## Y2RhSi2 (C2/m, no. 12)
r²SCAN results
remark: metallic, and in good metals electrons carry most of the heat
bulk over shear modulus: 1.53
longitudinal sound speed: 6.01 km/s
transverse sound speed: 3.55 km/s
mean sound speed: 3.93 km/s
Debye temperature: 434 K
minimum lattice thermal conductivity: 1.0 W/(m K)

## ThZrGe2O8 (I-4m2, no. 119)
HSE results
computed band gap: 5.6 eV

## Ba4Sn2Bi5 (P2/m, no. 10)
r2SCAN+rVV10 results
elastic constant (C44): 21.1 GPa
elastic constant (C55): 12.1 GPa
elastic constant (C66): 20.1 GPa
elastic constant (C15): -3.7 GPa
elastic constant (C25): 3.7 GPa
elastic constant (C35): -2.9 GPa

## Na2ZnSi2O6 (Fdd2)
r2SCAN shifted to the HSE06 gap results
onset of direct absorption at 1 per μm: 5.98 eV
computed onset above band gap: 0.09 eV
onset of direct absorption at 10 per μm: 7.14 eV
direct absorption at 589 nm: 0.00 per μm
efficiency of an ideal solar cell 0.5 μm thick by direct absorption: 0.0 %

## TaSe3 (P21/m)
r2SCAN+rVV10 results
mean Bader basin volume (Ta): 13.1 Å³
mean Bader basin volume (Se): 24.1 Å³

## Sr2LaPt4Sn3 (P-4m2, no. 115)
r²SCAN results
electrons per atom (filled shells, La 5d): 2.3
band centre from the Fermi level (filled shells, La 5d): -2.91 eV
electrons per atom (filled shells, La 4f): 0.2
band centre from the Fermi level (filled shells, La 4f): -2.51 eV
electrons per atom (filled shells, Pt 5d): 9.1
band centre from the Fermi level (filled shells, Pt 5d): -3.35 eV

## LaY3Cu2 (P4/mmm, no. 123)
r²SCAN results
resistivity times mean free path along worst axis: 28.3 ×10⁻¹⁶ Ω m²

## Sc3NiN (Cmcm)
r²SCAN results
nearest neighbours (Sc–N): 2.24 Å
nearest neighbours (Sc–Ni): 2.63 Å